DFT results

tetragonal Cu2S (wavelength: 530, thickness: 500, diameter: 5, bias: 0, gap: HSE06, bands: semilocal, hole mobility: 2.7) was studied in a device simulation on DFT inputs (remark: with an input set by hand), where its mobility μp of holes in the photodiode material equals 2.7 cm²/Vs.